Simulation summary

[r²SCAN+rVV10] ZrSn2O6 in P21/c: heat of formation = -2.55 eV/atom